Computed values

substitutional F at the O site in amorphous InGaZnO4 quenched at 3 K/ps was studied in HSE (remark: a learned potential made the glass; not checked against measurements; some sites trap no further electrons; some of its traps are shallow in r2SCAN, and may ionise in a larger cell), where its σ of ε(+1/-1) over sites equals 0.24 eV.